First-principles data

r2SCAN run on Hf7 Pd35 Te12(001) (I4/mmm) finished: adsorption energy of whole H2S in r2SCAN = -0.10 eV
r2SCAN run on As6 Pd2 Rh1(100) (P2_1/c) finished: adsorption energy of whole H2S in r2SCAN = -0.51 eV
r2SCAN run on Ni1 Pt1 Sn1(0001) (P6_3/mmc) finished: adsorption energy of whole H2S in r2SCAN = -0.44 eV